| Formula | Symmetry | Functional | O 2p electron count per atom (filled states) | Centroid of the occupied O 2p PDOS (E_VBM = 0) [eV] |
|---|---|---|---|---|
| FeUO4 (iron uranate) | #29 | r2SCAN+U | 4.7 | -3.93 |